Computed values

- InLi2Pt (F-43m): PBEsol + SOC square root of the mean-square Fermi velocity 0.88 ×10⁶ m/s, Allen–Dynes logarithmically averaged phonon energy 10 meV, λ-weighted rms phonon frequency √⟨ω²⟩ 20 meV, λ⟨(ħω)²⟩ 160 meV², median phonon energy weighted by α²F(ω)/ω 7.3 meV, highest phonon energy ħω_max 49 meV
- Ge4Ni3 (C2/m): DFT (r2SCAN) square root of the mean-square Fermi velocity 0.52 ×10⁶ m/s, Allen–Dynes logarithmically averaged phonon energy 15 meV, λ-weighted rms phonon frequency √⟨ω²⟩ 19 meV, λ⟨(ħω)²⟩ 150 meV², median phonon energy weighted by α²F(ω)/ω 17 meV, highest phonon energy ħω_max 38 meV
- Y5SiS4 (I4/m): DFT (r2SCAN) square root of the mean-square Fermi velocity 0.79 ×10⁶ m/s, Allen–Dynes logarithmically averaged phonon energy 19 meV, λ-weighted rms phonon frequency √⟨ω²⟩ 23 meV, λ⟨(ħω)²⟩ 180 meV², median phonon energy weighted by α²F(ω)/ω 17 meV, highest phonon energy ħω_max 42 meV
- Nd2SnZn5 (Cmcm): DFT (r2SCAN) square root of the mean-square Fermi velocity 0.42 ×10⁶ m/s, Allen–Dynes logarithmically averaged phonon energy 11 meV, λ-weighted rms phonon frequency √⟨ω²⟩ 13 meV, λ⟨(ħω)²⟩ 74 meV², median phonon energy weighted by α²F(ω)/ω 11 meV, highest phonon energy ħω_max 27 meV
- C2Nb2V (C2/m): DFT (r2SCAN) square root of the mean-square Fermi velocity 0.42 ×10⁶ m/s, Allen–Dynes logarithmically averaged phonon energy 30 meV, λ-weighted rms phonon frequency √⟨ω²⟩ 42 meV, λ⟨(ħω)²⟩ 660 meV², median phonon energy weighted by α²F(ω)/ω 26 meV, highest phonon energy ħω_max 89 meV
- SZr2 (Pnnm): DFT (PBEsol) square root of the mean-square Fermi velocity 0.20 ×10⁶ m/s, Allen–Dynes logarithmically averaged phonon energy 19 meV, λ-weighted rms phonon frequency √⟨ω²⟩ 22 meV, λ⟨(ħω)²⟩ 200 meV², median phonon energy weighted by α²F(ω)/ω 19 meV, highest phonon energy ħω_max 43 meV
- DyZn2 (Imma): DFT (r2SCAN) square root of the mean-square Fermi velocity 0.50 ×10⁶ m/s, Allen–Dynes logarithmically averaged phonon energy 11 meV, λ-weighted rms phonon frequency √⟨ω²⟩ 13 meV, λ⟨(ħω)²⟩ 83 meV², median phonon energy weighted by α²F(ω)/ω 11 meV, highest phonon energy ħω_max 26 meV
- C2NTi3 (Immm): DFT (r2SCAN) square root of the mean-square Fermi velocity 0.67 ×10⁶ m/s, Allen–Dynes logarithmically averaged phonon energy 46 meV, λ-weighted rms phonon frequency √⟨ω²⟩ 54 meV, λ⟨(ħω)²⟩ 1100 meV², median phonon energy weighted by α²F(ω)/ω 44 meV, highest phonon energy ħω_max 91 meV
- Bi2Ni (C2/m): PBEsol + SOC square root of the mean-square Fermi velocity 0.48 ×10⁶ m/s, Allen–Dynes logarithmically averaged phonon energy 8.5 meV, λ-weighted rms phonon frequency √⟨ω²⟩ 11 meV, λ⟨(ħω)²⟩ 56 meV², median phonon energy weighted by α²F(ω)/ω 8.3 meV, highest phonon energy ħω_max 26 meV
- Sc4Ru7Ge6 (Im-3m): DFT (r2SCAN) square root of the mean-square Fermi velocity 0.23 ×10⁶ m/s, Allen–Dynes logarithmically averaged phonon energy 17 meV, λ-weighted rms phonon frequency √⟨ω²⟩ 19 meV, λ⟨(ħω)²⟩ 130 meV², median phonon energy weighted by α²F(ω)/ω 17 meV, highest phonon energy ħω_max 37 meV
- In3La3Rh2 (C2/m): DFT (r2SCAN) square root of the mean-square Fermi velocity 0.41 ×10⁶ m/s, Allen–Dynes logarithmically averaged phonon energy 9.2 meV, λ-weighted rms phonon frequency √⟨ω²⟩ 11 meV, λ⟨(ħω)²⟩ 56 meV², median phonon energy weighted by α²F(ω)/ω 9.2 meV, highest phonon energy ħω_max 25 meV
- CGa2La2Ru2 (C2/m): DFT (r2SCAN) square root of the mean-square Fermi velocity 0.40 ×10⁶ m/s, Allen–Dynes logarithmically averaged phonon energy 14 meV, λ-weighted rms phonon frequency √⟨ω²⟩ 25 meV, λ⟨(ħω)²⟩ 270 meV², median phonon energy weighted by α²F(ω)/ω 12 meV, highest phonon energy ħω_max 100 meV
- Al3Pd2Sm (P6/mmm): DFT (r2SCAN) square root of the mean-square Fermi velocity 0.72 ×10⁶ m/s, Allen–Dynes logarithmically averaged phonon energy 16 meV, λ-weighted rms phonon frequency √⟨ω²⟩ 20 meV, λ⟨(ħω)²⟩ 170 meV², median phonon energy weighted by α²F(ω)/ω 14 meV, highest phonon energy ħω_max 55 meV
- GeP3 (R-3m): DFT (r2SCAN) square root of the mean-square Fermi velocity 0.81 ×10⁶ m/s, Allen–Dynes logarithmically averaged phonon energy 18 meV, λ-weighted rms phonon frequency √⟨ω²⟩ 25 meV, λ⟨(ħω)²⟩ 250 meV², median phonon energy weighted by α²F(ω)/ω 18 meV, highest phonon energy ħω_max 54 meV
- Ca2Ge2Sn (P4/mbm): PBEsol + SOC square root of the mean-square Fermi velocity 0.63 ×10⁶ m/s, Allen–Dynes logarithmically averaged phonon energy 12 meV, λ-weighted rms phonon frequency √⟨ω²⟩ 15 meV, λ⟨(ħω)²⟩ 100 meV², median phonon energy weighted by α²F(ω)/ω 13 meV, highest phonon energy ħω_max 29 meV
- A15 Mo3Sn (Pm-3n): PBEsol + SOC square root of the mean-square Fermi velocity 0.53 ×10⁶ m/s, Allen–Dynes logarithmically averaged phonon energy 21 meV, λ-weighted rms phonon frequency √⟨ω²⟩ 22 meV, λ⟨(ħω)²⟩ 220 meV², median phonon energy weighted by α²F(ω)/ω 23 meV, highest phonon energy ħω_max 34 meV
- Ca4Ir7Sb6 (Im-3m): PBEsol + SOC square root of the mean-square Fermi velocity 0.23 ×10⁶ m/s, Allen–Dynes logarithmically averaged phonon energy 13 meV, λ-weighted rms phonon frequency √⟨ω²⟩ 15 meV, λ⟨(ħω)²⟩ 91 meV², median phonon energy weighted by α²F(ω)/ω 13 meV, highest phonon energy ħω_max 31 meV
- GeLa3Pd3 (Imm2): DFT (r2SCAN) square root of the mean-square Fermi velocity 0.38 ×10⁶ m/s, Allen–Dynes logarithmically averaged phonon energy 7.8 meV, λ-weighted rms phonon frequency √⟨ω²⟩ 9.8 meV, λ⟨(ħω)²⟩ 47 meV², median phonon energy weighted by α²F(ω)/ω 8.3 meV, highest phonon energy ħω_max 28 meV
- H2Ni2Th (P6/mmm): PBEsol + SOC square root of the mean-square Fermi velocity 0.49 ×10⁶ m/s, Allen–Dynes logarithmically averaged phonon energy 17 meV, λ-weighted rms phonon frequency √⟨ω²⟩ 51 meV, λ⟨(ħω)²⟩ 1200 meV², median phonon energy weighted by α²F(ω)/ω 12 meV, highest phonon energy ħω_max 130 meV
- SrPd4P2 (P42/mnm): DFT (r2SCAN) square root of the mean-square Fermi velocity 0.44 ×10⁶ m/s, Allen–Dynes logarithmically averaged phonon energy 13 meV, λ-weighted rms phonon frequency √⟨ω²⟩ 18 meV, λ⟨(ħω)²⟩ 150 meV², median phonon energy weighted by α²F(ω)/ω 13 meV, highest phonon energy ħω_max 42 meV
- Li3Pb (Fm-3m): PBEsol + SOC square root of the mean-square Fermi velocity 0.71 ×10⁶ m/s, Allen–Dynes logarithmically averaged phonon energy 12 meV, λ-weighted rms phonon frequency √⟨ω²⟩ 23 meV, λ⟨(ħω)²⟩ 250 meV², median phonon energy weighted by α²F(ω)/ω 7.7 meV, highest phonon energy ħω_max 45 meV
- C14 YMg2 (P63/mmc): DFT (r2SCAN) square root of the mean-square Fermi velocity 0.35 ×10⁶ m/s, Allen–Dynes logarithmically averaged phonon energy 13 meV, λ-weighted rms phonon frequency √⟨ω²⟩ 17 meV, λ⟨(ħω)²⟩ 99 meV², median phonon energy weighted by α²F(ω)/ω 12 meV, highest phonon energy ħω_max 40 meV
- C40 NbSi2 (P6222): DFT (r2SCAN) square root of the mean-square Fermi velocity 0.45 ×10⁶ m/s, Allen–Dynes logarithmically averaged phonon energy 29 meV, λ-weighted rms phonon frequency √⟨ω²⟩ 32 meV, λ⟨(ħω)²⟩ 370 meV², median phonon energy weighted by α²F(ω)/ω 28 meV, highest phonon energy ħω_max 51 meV
- CoGaTh (P-62m): PBEsol + SOC square root of the mean-square Fermi velocity 0.31 ×10⁶ m/s, Allen–Dynes logarithmically averaged phonon energy 13 meV, λ-weighted rms phonon frequency √⟨ω²⟩ 15 meV, λ⟨(ħω)²⟩ 88 meV², median phonon energy weighted by α²F(ω)/ω 14 meV, highest phonon energy ħω_max 31 meV
- Al3Ba2Ga4Zn (P-4m2): DFT (r2SCAN) square root of the mean-square Fermi velocity 0.69 ×10⁶ m/s, Allen–Dynes logarithmically averaged phonon energy 14 meV, λ-weighted rms phonon frequency √⟨ω²⟩ 18 meV, λ⟨(ħω)²⟩ 120 meV², median phonon energy weighted by α²F(ω)/ω 14 meV, highest phonon energy ħω_max 35 meV
- La6Mg23P (Fm-3m): DFT (r2SCAN) square root of the mean-square Fermi velocity 0.22 ×10⁶ m/s, N_↑(EF) + N_↓(EF) 0.94 per eV per atom, Eliashberg coupling constant λ 0.50, λtr 0.48, phonon energy ħω where cumulative λtr(ω) reaches λtr/2 12 meV, phonon energy at which the cumulative resistivity at 77 K reaches 50% of its total 9.8 meV
- Cu6P5Sr2 (I4/mmm): DFT (r2SCAN) square root of the mean-square Fermi velocity 0.55 ×10⁶ m/s, Allen–Dynes logarithmically averaged phonon energy 11 meV, λ-weighted rms phonon frequency √⟨ω²⟩ 18 meV, λ⟨(ħω)²⟩ 130 meV², median phonon energy weighted by α²F(ω)/ω 8.8 meV, highest phonon energy ħω_max 44 meV
- BMo (I41/amd): DFT (r2SCAN) square root of the mean-square Fermi velocity 0.63 ×10⁶ m/s, Allen–Dynes logarithmically averaged phonon energy 32 meV, λ-weighted rms phonon frequency √⟨ω²⟩ 41 meV, λ⟨(ħω)²⟩ 670 meV², median phonon energy weighted by α²F(ω)/ω 28 meV, highest phonon energy ħω_max 88 meV
- Nb4AlC3 (P63/mmc): DFT (r2SCAN) square root of the mean-square Fermi velocity 0.41 ×10⁶ m/s, Allen–Dynes logarithmically averaged phonon energy 30 meV, λ-weighted rms phonon frequency √⟨ω²⟩ 42 meV, λ⟨(ħω)²⟩ 650 meV², median phonon energy weighted by α²F(ω)/ω 25 meV, highest phonon energy ħω_max 82 meV
- Nb4Co4Si7 (I4/mmm): DFT (r2SCAN) square root of the mean-square Fermi velocity 0.24 ×10⁶ m/s, Allen–Dynes logarithmically averaged phonon energy 26 meV, λ-weighted rms phonon frequency √⟨ω²⟩ 29 meV, λ⟨(ħω)²⟩ 300 meV², median phonon energy weighted by α²F(ω)/ω 23 meV, highest phonon energy ħω_max 58 meV
- C15 Ir2Lu: DFT (r2SCAN) square root of the mean-square Fermi velocity 0.29 ×10⁶ m/s, Allen–Dynes logarithmically averaged phonon energy 10 meV, λ-weighted rms phonon frequency √⟨ω²⟩ 12 meV, λ⟨(ħω)²⟩ 62 meV², median phonon energy weighted by α²F(ω)/ω 10 meV, highest phonon energy ħω_max 29 meV
- GePtSc (Pnma): PBEsol + SOC square root of the mean-square Fermi velocity 0.47 ×10⁶ m/s, Allen–Dynes logarithmically averaged phonon energy 13 meV, λ-weighted rms phonon frequency √⟨ω²⟩ 16 meV, λ⟨(ħω)²⟩ 110 meV², median phonon energy weighted by α²F(ω)/ω 13 meV, highest phonon energy ħω_max 34 meV